According to PET-MAD-S 1.6 (machine-learned potential), neutral V$_\text{Pd}$ in cubic RuPdAs [F$\bar{4}$3m] (48-atom cell, from the pure elements) has a formation energy of 1.15 eV.
At the DFT (PBEsol) level, neutral V$_\text{Hf}$ in tetragonal HfNi$_2$ZnAl$_4$ [I4/mmm] (32-atom cell, from the pure elements) shows a formation energy of 2.67 eV.
According to DFT (LDA), neutral V$_\text{Sn}$ (site 1 of 3) in monoclinic Sn$_3$Si$_4$C$_3$ [Cm] (30-atom cell, from the pure elements) (remark: doubtful: it includes the strain energy of another functional's geometry) has a formation energy of -0.89 eV.
At the hybrid DFT (HSE06) level, neutral C$_\text{i}$ in monoclinic HfTa$_5$C$_6$ [C2/m] (36-atom cell, from the pure elements) (remark: doubtful: it includes the strain energy of another functional's geometry) shows a formation energy of 5.36 eV.